Simulation summary

Crystal  System  Theory  Change in the product's energy relative to the separated reactants on including ZPE [eV]
otherwise hydrogen-terminated Si(001) 2x1 surface with rebonded SB-type steps  reaction SbCl3(g) → SbCl2* + Cl* (dissociative adsorption) at two neighbouring rebonded atoms at a step's foot (bare Si and bare Si), surface supercell of 4.73 nm²  r2SCAN+rVV10  0.04